DFT results

crystal	system	functional	remark	result
vapor-phase SiCl2 insertion into a bond of AlH(CH3)2 producing AlH(SiCl2CH3)(CH3)	-	ωB97X-D3(BJ)	-	Al···C separation in the product after cleavage of this bond 3.78 Å; Mayer bond index for the cleaved Al-C bond in the product 0.00; length of the new aluminum–silicon bond in the reaction product 2.44 Å; BO_Mayer(Al–Si) of the new bond in the product 0.84; length of the new silicon–carbon bond in the reaction product 1.86 Å; BO_Mayer(Si–C) of the new bond in the product 1.16
vapor-phase SiCl2 insertion into a bond of Al(CH3)3 producing Al(SiCl2CH3)(CH3)2	-	ωB97X-D3(BJ)	-	Al···C separation in the product after cleavage of this bond 3.79 Å; Mayer bond index for the cleaved Al-C bond in the product 0.00; length of the new aluminum–silicon bond in the reaction product 2.44 Å; BO_Mayer(Al–Si) of the new bond in the product 0.81; length of the new silicon–carbon bond in the reaction product 1.86 Å; BO_Mayer(Si–C) of the new bond in the product 1.15
intermediate of the gas-phase ligand exchange MoCp(CO)2(NO) + AlH3 → MoH(CO)2(NO) + AlH2Cp	singlet, with both the reactant and the product bonds	ωB97X-D3(BJ)	-	Al-C bond distance (bond that forms during the reaction) 2.02 Å; Al–C Mayer BO (bond made in the reaction) 1.04
saddle point for Al(CH3)3 + SiH3NHSiH3 → Al(N(SiH3)2)(CH3)2 + CH4 on the gas-phase potential energy surface	singlet path; second reactant: a molecular model of an imide bridge; surface modeled: silicon nitride	ωB97X-D3(BJ)	-	r_Al–C (breaking bond) 2.13 Å; Mayer bond order of the breaking Al–C bond 0.67; r_H–N (breaking bond) 1.28 Å; Mayer bond order of the breaking H–N bond 0.38; bond-forming Al···N distance 1.97 Å; MBO(Al···N) for the bond being formed 0.51
transition state of the gas-phase reaction Al(CH3CH(CH3)O)(CH3)2 + Si(NH2)(OSiH3)3 → Al(NHSi(OSiH3)3)(CH3CH(CH3)O)(CH3) + CH4	singlet path; second reactant: a molecular model of an amino group on oxide; surface modeled: silicon oxynitride	ωB97X-D3(BJ)	-	r_Al–C (breaking bond) 2.13 Å; Mayer bond order of the breaking Al–C bond 0.69; r_H–N (breaking bond) 1.31 Å; Mayer bond order of the breaking H–N bond 0.34; bond-forming Al···N distance 1.92 Å; MBO(Al···N) for the bond being formed 0.68
transition state of the gas-phase ligand exchange Ru(EtCp)2 + AlH3 → RuH(EtCp) + AlH2(EtCp)	singlet channel, step 1 out of 2	ωB97X-D3(BJ)	-	Al-C bond distance (bond that forms during the reaction) 2.22 Å; Al–C Mayer BO (bond made in the reaction) 0.48
the product complex of the gas-phase ligand exchange Pt(CH3)3Cp + AlH3 → PtH(CH3)3 + AlH2Cp	singlet	ωB97X-D3(BJ)	-	Al-C bond distance (bond that forms during the reaction) 2.05 Å; Al–C Mayer BO (bond made in the reaction) 1.02
gaseous Al(iBu)2⁻	singlet, anion of: diisobutylaluminium	ωB97X-D3(BJ)	-	center-to-ligand Al-C separation 2.052 Å; θ(C–Al–C) 96 degrees
gas-phase ligand exchange Al(CH3CH(CH3)O)(CH3)2 + AlCl3 → Al(CH3CH(CH3)O)(CH3)Cl + Al(CH3)Cl2	-	ωB97X-D3(BJ)	-	internuclear separation of the reacting Al–C bond in the first reactant 1.95 Å; Mayer bond order in reactant 1 of the Al–C bond involved in the reaction 1.08; q(Al) (Hirshfeld, reactant 1) 0.61 e; separation between the Al and Cl atoms of the second reactant's reacting bond 2.07 Å; Mayer bond order of the reacting Al-Cl bond in the second reactant 1.27; Hirshfeld charge of the aluminum atom in the second reactant 0.54 e
product complex of the vapor-phase ligand redistribution In(CH3)3 + Al(C2H5)3 → In(C2H5)(CH3)2 + Al(C2H5)2(CH3)	S = 0	ωB97X-D3(BJ)	-	Al-C bond distance (bond that forms during the reaction) 1.96 Å; Al–C Mayer BO (bond made in the reaction) 1.15
reactant complex of the gas-phase ligand exchange Sc(MeCp)3 + AlH3 → ScH(MeCp)2 + AlH2(MeCp)	S = 0	ωB97X-D3(BJ)	-	Al-C bond distance (bond that forms during the reaction) 2.26 Å; Al–C Mayer BO (bond made in the reaction) 0.49
product complex of the vapor-phase ligand redistribution Ga(CH3)3 + AlH3 → GaH(CH3)2 + AlH2(CH3)	S = 0	ωB97X-D3(BJ)	-	Al-C bond distance (bond that forms during the reaction) 1.95 Å; Al–C Mayer BO (bond made in the reaction) 1.09
the gas-phase reaction Al(CH3CH(CH3)O)(CH3)2 + Si(NH2)(OSiH3)3 → Al(NHSi(OSiH3)3)(CH3CH(CH3)O)(CH3) + CH4	second reactant: a molecular model of an amino group on oxide; surface modeled: silicon oxynitride	ωB97X-D3(BJ)	-	internuclear separation of the reacting Al–C bond in the first reactant 1.95 Å; Mayer bond order in reactant 1 of the Al–C bond involved in the reaction 1.08; q(Al) (Hirshfeld, reactant 1) 0.61 e; separation between the H and N atoms of the second reactant's reacting bond 1.01 Å; Mayer bond order of the reacting H-N bond in the second reactant 0.93
the gas-phase reaction Al(CH3CH(CH3)O)(CH3)2 + SiH3OSiOSiH3 → Al(Si(CH3)(OSiH3)2)(CH3CH(CH3)O)(CH3)	second reactant: a molecular model of a twofold Si, which is a silylene; surface modeled: silica	ωB97X-D3(BJ)	the new group bends back onto the metal, which a surface may not allow	Al···C separation in the product after cleavage of this bond 3.81 Å; Mayer bond index for the cleaved Al-C bond in the product 0.00; length of the new aluminum–silicon bond in the reaction product 2.44 Å; BO_Mayer(Al–Si) of the new bond in the product 0.89; length of the new silicon–carbon bond in the reaction product 1.86 Å; BO_Mayer(Si–C) of the new bond in the product 1.18
gaseous AlMe2F	name: fluorodimethylaluminium	ωB97X-D3(BJ)	-	center-to-ligand Al-C separation 1.943 Å; Al–F interatomic distance 1.666 Å; θ(C–Al–C) 126 degrees; narrowest C–Al–F angle 116 degrees; largest angle subtended at Al by C and F 117 degrees
gaseous AlMe3(PMe3)	name: trimethyl(trimethylphosphine)aluminium	ωB97X-D3(BJ)	-	center-to-ligand Al-C separation 1.983 Å; Al–P interatomic distance 2.455 Å; θ(C–Al–C) 117 degrees; ∠C–Al–P 100 degrees
reactant complex of the gas-phase reaction Al(CH3CH(CH3)O)(CH3)2 + Si(OCH3)(OSiH3)3 → Al(CH3CH(CH3)O)(CH3O)(CH3) + Si(CH3)(OSiH3)3	singlet; second reactant: a molecular model of a methoxy group; surface modeled: silica	ωB97X-D3(BJ)	-	distance between the Al and C atoms whose bond is broken in the reaction 1.96 Å; MBO(Al–C) for the bond broken during the reaction 1.17; distance between the Si and O atoms whose bond is broken in the reaction 1.68 Å; MBO(Si–O) for the bond broken during the reaction 0.97; Al-O bond distance (bond that forms during the reaction) 1.96 Å; Al–O Mayer BO (bond made in the reaction) 0.44
the gas-phase ligand exchange Al(CH3)3 + AlI3 → Al(CH3)2I + Al(CH3)I2	-	ωB97X-D3(BJ)	-	internuclear separation of the reacting Al–C bond in the first reactant 1.96 Å; Mayer bond order in reactant 1 of the Al–C bond involved in the reaction 1.05; q(Al) (Hirshfeld, reactant 1) 0.59 e; separation between the Al and I atoms of the second reactant's reacting bond 2.43 Å; Mayer bond order of the reacting Al-I bond in the second reactant 1.29; Hirshfeld charge of the aluminum atom in the second reactant 0.35 e
an intermediate of the gas-phase ligand exchange Ga(CH3)3 + AlCl3 → Ga(CH3)2Cl + Al(CH3)Cl2	singlet, with both the old and the new bonds	ωB97X-D3(BJ)	-	Al-C bond distance (bond that forms during the reaction) 2.05 Å; Al–C Mayer BO (bond made in the reaction) 0.75
reactant complex of the gas-phase ligand exchange Ru(EtCp)(dmpd) + Al(CH3)3 → Ru(dmpd)(CH3) + Al(EtCp)(CH3)2	singlet; dmpd: 2,4-dimethylpentadienyl	ωB97X-D3(BJ)	-	Al-C bond distance (bond that forms during the reaction) 2.95 Å; Al–C Mayer BO (bond made in the reaction) 0.00
gaseous AlH2(CH3)	-	PBE0-D3(BJ)	-	distance from the Al center to the coordinated C atom 1.95 Å; distance from the Al center to the coordinated H atom 1.589 Å; intrinsic atomic orbital (IAO) charge on the central Al 0.86 e; Bader charge of the central Al atom 2.25 e
gas-phase ligand exchange Pt(CH3)3Cp + AlH3 → PtH(CH3)3 + AlH2Cp	-	ωB97X-D3(BJ)	-	d(Al–C) of the new bond in the second product 2.23 Å; Mayer bond order of the second product's new aluminum–carbon bond 1.88; Hirshfeld charge at the Al center of the second product 0.40 e
gaseous Al(C2H5)2(CH3O)	-	PBE0-D3(BJ)	-	distance from the Al center to the coordinated C atom 1.954 Å; distance from the Al center to the coordinated O atom 1.697 Å; intrinsic atomic orbital (IAO) charge on the central Al 1.23 e; Bader charge of the central Al atom 2.34 e
gaseous Al(nPr)Cl2	name: dichloro(propyl)aluminium	ωB97X-D3(BJ)	-	center-to-ligand Al-C separation 1.933 Å; center-to-ligand Al-Cl separation 2.092 Å; narrowest C–Al–Cl angle 120 degrees; largest angle subtended at Al by C and Cl 124 degrees; θ(Cl–Al–Cl) 116 degrees
gaseous AlMe2(SMe)	name: (methanethiolato)dimethylaluminium	ωB97X-D3(BJ)	-	center-to-ligand Al-C separation 1.946 Å; Al–S interatomic distance 2.178 Å; θ(C–Al–C) 125 degrees; narrowest C–Al–S angle 117 degrees; largest angle subtended at Al by C and S 118 degrees
reactant complex of the gas-phase reaction Al(CH3CH(CH3)O)(CH3)2 + B(OH)(OSiH3)2 → Al(OB(OSiH3)2)(CH3CH(CH3)O)(CH3) + CH4	singlet; second reactant: a molecular model of boron's hydroxyl; surface modeled: silica	ωB97X-D3(BJ)	-	distance between the Al and C atoms whose bond is broken in the reaction 1.95 Å; MBO(Al–C) for the bond broken during the reaction 1.16; distance between the H and O atoms whose bond is broken in the reaction 0.96 Å; MBO(H–O) for the bond broken during the reaction 0.90; Al-O bond distance (bond that forms during the reaction) 1.89 Å; Al–O Mayer BO (bond made in the reaction) 0.62
the transition state of the gas-phase protolysis Al(C2H5)3 + HI → Al(C2H5)2I + C2H6	singlet path	ωB97X-D3(BJ)	-	r_Al–C (breaking bond) 2.02 Å; Mayer bond order of the breaking Al–C bond 0.87; r_H–I (breaking bond) 1.71 Å; Mayer bond order of the breaking H–I bond 0.72; bond-forming Al···I distance 2.90 Å; MBO(Al···I) for the bond being formed 0.36
product complex of the vapor-phase ligand redistribution AlH(CH3)2 + Al(C2H5)3 → AlH(C2H5)(CH3) + Al(C2H5)2(CH3)	S = 0	ωB97X-D3(BJ)	-	Al-C distance (shorter bond that the reaction breaks) 2.13 Å; Al-C Mayer bond order (shorter bond that the reaction breaks) 0.60; Al-C distance (longer bond that the reaction breaks) 3.70 Å; Al-C Mayer bond order (longer bond that the reaction breaks) 0.00; Al–C distance for the shorter bond formed in the reaction 1.96 Å; Mayer bond order of the shorter Al-C bond formed in the reaction 1.09
reactant complex of the gas-phase ligand exchange Ru(C2H5)Cp(CO)2 + AlI3 → RuCpI(CO)2 + Al(C2H5)I2	S = 0	ωB97X-D3(BJ)	-	Al-C bond distance (bond that forms during the reaction) 4.82 Å; Al–C Mayer BO (bond made in the reaction) 0.00
encounter complex for gas-phase conversion of Zn(C2H5)2 and Al(CH3)3 into Zn(C2H5)(CH3) and Al(C2H5)(CH3)2 by ligand exchange	S = 0	ωB97X-D3(BJ)	-	Al-C bond distance (bond that forms during the reaction) 2.29 Å; Al–C Mayer BO (bond made in the reaction) 0.32
the transition state of the gas-phase protolysis Al(C2H5)3 + N2H4 → Al(NH2NH)(C2H5)2 + C2H6	singlet path	ωB97X-D3(BJ)	-	r_Al–C (breaking bond) 2.16 Å; Mayer bond order of the breaking Al–C bond 0.60; r_H–N (breaking bond) 1.32 Å; Mayer bond order of the breaking H–N bond 0.41; bond-forming Al···N distance 1.94 Å; MBO(Al···N) for the bond being formed 0.67
product complex of the vapor-phase ligand redistribution Al(CH3)3 + AlH3 → AlH(CH3)2 + AlH2(CH3)	S = 0	ωB97X-D3(BJ)	-	Al-C bond distance (bond that forms during the reaction) 1.95 Å; Al–C Mayer BO (bond made in the reaction) 1.10